Computed values

formula, system, method, remark, result
free-standing (100) film of 4 cation layers cut from body-centred tetragonal (P42/mnm) AlN, "Miller indices referred to a 5.3 × 5.3 × 3.1 Å cell, clean surface", r2SCAN+rVV10, this method missed its lab check, "deviation of the cation interplanar spacing d_1,2 from its bulk value (planes indexed from the surface, averaged over the two film surfaces) -5.7 %; deviation of the cation interplanar spacing d_2,3 from its bulk value (planes indexed from the surface, averaged over the two film surfaces) -2.3 %"
a free-standing (100) film of 8 cation layers cut from polar orthorhombic (Pmn21) HfO2, "indexed on a 3.4 × 5.1 × 3.8 Å cell, bare", r2SCAN+rVV10, this method missed its lab check, "deviation of the cation interplanar spacing d_1,2 from its bulk value (planes indexed from the surface, averaged over the two film surfaces) -21.4 %; deviation of the cation interplanar spacing d_2,3 from its bulk value (planes indexed from the surface, averaged over the two film surfaces) 13.8 %; deviation of the cation interplanar spacing d_3,4 from its bulk value (planes indexed from the surface, averaged over the two film surfaces) -8.0 %; deviation of the cation interplanar spacing d_4,5 from its bulk value (planes indexed from the surface, averaged over the two film surfaces) 6.6 %"
"free-standing ZrO2 slab (parent phase: tetragonal P42/nmc, orientation: (001), cation layers: 6)", "indexed with a = 3.6 Å, b = 3.6 Å, c = 5.2 Å, coverage of 1 NH3 per 26 Å² on each surface", r2SCAN+rVV10, "not checked against measurements; the film left that phase as it relaxed, and what it became depends on the search; sensitive to the arrangement of H", percent change in the distance between cation planes 1 and 2 with respect to the bulk (counting from the side with the higher vacuum level) 1.3 %; percent change in the distance between cation planes 2 and 3 with respect to the bulk (counting from the side with the higher vacuum level) 1.6 %; percent change in the distance between cation planes 3 and 4 with respect to the bulk (counting from the side with the higher vacuum level) 1.5 %; percent change in the distance between cation planes 4 and 5 with respect to the bulk (counting from the side with the higher vacuum level) 1.6 %; percent change in the distance between cation planes 5 and 6 with respect to the bulk (counting from the side with the higher vacuum level) 1.0 %
"slab model of the monoclinic Hf0.5Zr0.5O2 (111) surface (P21/c, free-standing, 5 cation layers)", "alternating planes of hafnium and zirconium, lateral lattice allowed to relax, areas as originally cut, pristine surfaces", r2SCAN+rVV10, this method missed its lab check, "deviation of the cation interplanar spacing d_1,2 from its bulk value (planes indexed from the surface, averaged over the two film surfaces) 0.8 %; deviation of the cation interplanar spacing d_2,3 from its bulk value (planes indexed from the surface, averaged over the two film surfaces) 1.4 %"
a free-standing (100) film of 6 cation layers cut from rutile (P42/mnm) TiO2, "in-plane lattice relaxed, with areas as cut, bare", r2SCAN+rVV10, this method missed its lab check, "deviation of the cation interplanar spacing d_1,2 from its bulk value (planes indexed from the surface, averaged over the two film surfaces) -3.4 %; deviation of the cation interplanar spacing d_2,3 from its bulk value (planes indexed from the surface, averaged over the two film surfaces) 1.1 %; deviation of the cation interplanar spacing d_3,4 from its bulk value (planes indexed from the surface, averaged over the two film surfaces) -2.3 %"
a free-standing (110) film of 10 cation layers cut from rock salt (Fm-3m) MgO, "2×2 cell, with 2 HCl taken up on each face per 50 Å² cell", r2SCAN+rVV10, not checked against measurements, "deviation of the cation interplanar spacing d_1,2 from its bulk value (planes indexed from the surface, averaged over the two film surfaces) -2.8 %; deviation of the cation interplanar spacing d_2,3 from its bulk value (planes indexed from the surface, averaged over the two film surfaces) 0.8 %; deviation of the cation interplanar spacing d_3,4 from its bulk value (planes indexed from the surface, averaged over the two film surfaces) 0.1 %; deviation of the cation interplanar spacing d_4,5 from its bulk value (planes indexed from the surface, averaged over the two film surfaces) -0.1 %; deviation of the cation interplanar spacing d_5,6 from its bulk value (planes indexed from the surface, averaged over the two film surfaces) 0.2 %"
free-standing wurtzite (P6_3mc) GaN(11-20) slab with 11 cation layers, unpassivated, r2SCAN+rVV10, this method missed its lab check, "deviation of the cation interplanar spacing d_1,2 from its bulk value (planes indexed from the surface, averaged over the two film surfaces) -16.1 %; deviation of the cation interplanar spacing d_2,3 from its bulk value (planes indexed from the surface, averaged over the two film surfaces) 4.1 %; deviation of the cation interplanar spacing d_3,4 from its bulk value (planes indexed from the surface, averaged over the two film surfaces) -1.3 %; deviation of the cation interplanar spacing d_4,5 from its bulk value (planes indexed from the surface, averaged over the two film surfaces) 0.3 %; deviation of the cation interplanar spacing d_5,6 from its bulk value (planes indexed from the surface, averaged over the two film surfaces) -0.2 %"
free-standing β-Ga2O3 (001) slab (C2/m phase) with 6 cation layers, "Miller indices referred to a 12.2 × 3.0 × 5.8 Å cell, clean surface", r2SCAN+rVV10, this method missed its lab check, "deviation of the cation interplanar spacing d_1,2 from its bulk value (planes indexed from the surface, averaged over the two film surfaces) 1.5 %; deviation of the cation interplanar spacing d_2,3 from its bulk value (planes indexed from the surface, averaged over the two film surfaces) 2.0 %; deviation of the cation interplanar spacing d_3,4 from its bulk value (planes indexed from the surface, averaged over the two film surfaces) -0.2 %"
"freestanding (001)-oriented film of θ-phase Al2O3 (C2/m, 6 cation layers thick)", "indexed on a 11.8 × 2.9 × 5.6 Å cell, 2×1 cell, with 1 × (3 O replaced by 2 N) on each face per 34 Å² cell", r2SCAN+rVV10, not checked against measurements, "deviation of the cation interplanar spacing d_1,2 from its bulk value (planes indexed from the surface, averaged over the two film surfaces) -6.5 %; deviation of the cation interplanar spacing d_2,3 from its bulk value (planes indexed from the surface, averaged over the two film surfaces) -0.1 %; deviation of the cation interplanar spacing d_3,4 from its bulk value (planes indexed from the surface, averaged over the two film surfaces) 0.0 %"